Simulation summary

| Compound | Symmetry | System | Theory | Result |
|---|---|---|---|---|
| ordered Si2.5Sn0.5C2 | R3m | at 20 GPa | GFN1-xTB (tight binding) | density of states within about 0.2 eV of the Fermi energy 0.271 states/eV per atom |
| ZrMnAuIn | P4mm | +1% biaxial strain in the (110) plane | DFT-PBE | strain along the (110) plane normal -0.714 % |